Computed values

OH-terminated m-HfO2(-111) (terminal OH: 2.3 nm⁻², bridging OH: 2.3 nm⁻²), N atom (in C9H23HfN3; bonded to 2 C and Hf, and to Hf of the surface; one of 2 alike) of the adsorbed product of the step O-Hf(NEtMe)3* + O → O-Hf(NEtMe)2(NMeCHMe)* + OH (earlier: Hf(NEtMe)4 binds at O-H and loses NEtMe as HNEtMe), surface coverage 0.76 nm⁻² | HSE06 ΔSCF on r²SCAN+rVV10 geometries (remark: its lab check passed, but had no case like this; the product may have lower forms) | N 1s core-level binding energy (CLBE, from the surface's pre-adsorption vacuum level, aligned to one measured peak): 403.05 eV
bond scission step CoH(PF3)4* → Co(PF3)4* + H* on the Co/Si-terminated (100) facet of CoSi at an initial coverage of 5.1 P* per nm², surface cell area 1.56 nm² | RPBE//rev-vdW-DF2 (remark: it binds differently on the clean surface; the clean surface's cell may differ in width; the clean surface's value is doubtful) | E_TS(covered) − E_TS(clean), both relative to the gas phase: 1.04 eV
Ru(0001), with a quarter layer of O in hcp hollows (2×2), band of the Ru-C stretch of CH3 bonded to Ru (one mode per cell) at the reacting site after the step Pt(MeCp)Me3 → Pt(MeCp)Me2* + Me*, 1.0 nm² cell | rev-vdW-DF2 (remark: such values missed their lab check in r2SCAN+rVV10; the product may have lower forms) | harmonic frequency ω: 460 cm-1
a bilayer of GaSe-type Ga2SeTe (Se-Ga-Ga-Te from the bottom) in AbbA CbbC stacking, sites lettered from the bottom, anions in capitals | HSE06 on r²SCAN+rVV10 geometries (remark: not checked against measurements) | valence band maximum at the Γ point with respect to the top-surface vacuum level: -5.269 eV | wavefunction weight on layer 1 from the bottom at the valence band edge E_v: 100 % | wavefunction weight on layer 2 from the bottom at the valence band edge E_v: 0.00 % | conduction band minimum at Γ relative to the top vacuum level: -3.548 eV | fraction of the CBM state localized on layer 1 from the bottom: 19 % | fraction of the CBM state localized on layer 2 from the bottom: 81 %
Mo in #229, ordered alloy formed by replacing 1 out of every 16 Mo atoms with Ru, Mo15Ru (Pm-3m), neutral cell, [100] uniaxial tension with lateral and shear stresses relaxed | r2SCAN | dilatation at 12.5% applied strain in tension: 4.8 % | dilatation at 13.8% applied strain in tension: 4.9 % | dilatation at 15% applied strain in tension: 4.8 %
AlAs in #216, substitutional O on the As site at the Al-core 30° Shockley partial, Burgers vector 1/6⟨112⟩, line along ⟨110⟩, glide plane (111), core structure: glide set, with its core atoms paired along the line, one defect per 16.1 Å of line | HSE06 on r²SCAN geometries (remark: not checked against measurements; includes the potential of a charged line, which depends on the cell) | +1/-1 charge-state transition energy at the dislocation core, referenced to the bulk valence band edge: 1.47 eV
(101) face of α-cristobalite SiO2 carrying 4.9 Si-CH3 per nm², etch step (*O)3Si(CH3) + HF(g) → (*O)2SiF(CH3) + *OH (HF breaking the Si-O back bond), 1.63 nm² surface cell | RPBE//r²SCAN+rVV10 (remark: not checked against measurements) | reactant adsorption energy (negative if bound): -0.09 eV | E_rxn (product minus isolated reactants): 1.19 eV | net energy change from non-interacting reactants to product at the preferred site among those tested: 0.00 eV
Ge(111), with one H on each top Ge atom, etch step (*Ge)GeH3 + HCl(g) → *GeH + GeH3Cl(g) (HCl breaking the last Ge-Ge back bond), 1.25 nm² cell | HSE06-D3(BJ)//r²SCAN+rVV10 (remark: its k-points omit Γ, so the gap may be too wide) | theoretical thin-slab energy gap before the reaction step, taking surface states into account: 1.82 eV | HOMO level of the slab before the etch step (E_vac = 0): -4.85 eV | lowest unoccupied level of the slab relative to the vacuum level before reaction: -3.04 eV | theoretical thin-slab band gap including surface states at the transition state: 1.80 eV | theoretical E_LUMO − E_HOMO of the reacted thin slab (surface states counted, any gas product removed): 1.82 eV | top of the slab's occupied states relative to vacuum at the end of the step, with any evolved gas removed: -4.87 eV
reaction Co(acac)2* → Co(CH3C(O)CHC(CH2)O)(acac)* + H* on Si-terminated CoSi2(111) precovered with 6.1 Co per nm², 1.49 nm² cell, acac: acetylacetonate | harmonic transition-state theory on r²SCAN+rVV10//rev-vdW-DF2 (remark: the same calculation in rev-vdW-DF2 missed its lab check on clean surfaces' barriers; may include the slab's own magnetism; may be too fast, as any rise to the separated fragments isn't counted; may be bound too weakly, as this method favours another spin) | log10 of the rate constant of the forward reaction in s⁻¹ at 200 °C: 4.8 | log10 of the rate constant of the forward reaction in s⁻¹ at 300 °C: 6.1 | log10 of the rate constant of the forward reaction in s⁻¹ at 400 °C: 6.9
Al7BN8 in Cm, interstitial Ag, an ordered alloy | r2SCAN (remark: the spin is unsure; a lower state may be missing; this charge state isn't settled) | Ag site-projected magnetic moment inside the PAW augmentation sphere, defect charge +4: 0.03 μB | Ag site-projected magnetic moment inside the PAW augmentation sphere, defect charge +2: 0.22 μB | Ag site-projected magnetic moment inside the PAW augmentation sphere, defect charge 0: 0.03 μB
w-AlN, N-site vacancy paired with a Ca substitutional on Al (V_{N}–Ca_{Al}), N↑ − N↓ equivalent to 0 μB at q = 0 and 1 μB at q = -1 | HSE06 (remark: from an extrapolated curve; such barriers missed their lab check, and real ones can be far lower) | classical electron capture barrier at charge 0 from the configuration coordinate diagram: 0.01 eV
3C-SiC, native Si interstitial (Si_{i}), 3C polytype, charge +2, spin 1, about C3v symmetry, nucleus: Si with 4 C at 1.83 Å and 6 Si at 2.38 to 2.40 Å, part of the defect and with the most spin | r²SCAN on HSE06 geometries (remark: the ground state is unsure; the cell is far too small for this state) | site spin magnetisation (Voronoi-cell integration): 0.061 electrons
gaseous La(NH2)(NMe2)2, name: amidobis(dimethylamido)lanthanum | B2GP-PLYP-D3(BJ)//ωB97X-D3(BJ) (remark: not checked against measurements) | vertical ionisation energy (VIE): 7.28 eV | adiabatic ionization energy (AIE): 6.65 eV | vertical first electron affinity: 0.16 eV | AEA: 0.29 eV | anion vertical detachment energy: 0.44 eV
gaseous MoF5(hmds), name: (bis(trimethylsilyl)amido)pentafluoromolybdenum | G0W0@ωB97X-D3(BJ)//ωB97X-D3(BJ) (remark: not checked against measurements) | binding energy of occupied level 31 counted down from the HOMO, degenerate levels counted once: 23.4 eV | binding energy of occupied level 32 counted down from the HOMO, degenerate levels counted once: 23.5 eV | binding energy of occupied level 33 counted down from the HOMO, degenerate levels counted once: 25.8 eV | binding energy of occupied level 34 counted down from the HOMO, degenerate levels counted once: 35.1 eV | binding energy of occupied level 35 counted down from the HOMO, degenerate levels counted once: 36.1 eV
argutite (GeO2), Mo substitutional on Ge (Mo_{Ge}), N↑ − N↓ equivalent to 1 μB at q = +1 and 2 μB at q = 0 | HSE06 (remark: such values missed their lab check) | energy released on relaxing charge state +1 from the equilibrium geometry of charge state 0 to its own: 0.85 eV | HR factor, q = +1, starting at the q = 0 geometry: 10 | effective harmonic phonon energy of the q = +1 potential energy curve in the +1/0 configuration coordinate diagram: 79 meV | energy released on relaxing charge state 0 from the equilibrium geometry of charge state +1 to its own: 0.85 eV | HR factor, q = 0, starting at the q = +1 geometry: 10 | effective harmonic phonon energy of the q = 0 potential energy curve in the +1/0 configuration coordinate diagram: 78 meV
reaction Ir(C2H4)2(acac)* + O* → Ir(CH3C(O)CHC(CH2)O)(C2H4)2* + OH* on Ir(100), acac: acetylacetonate | RPBE//rev-vdW-DF2 | activation barrier from reactants adsorbed at infinite separation: 0.79 eV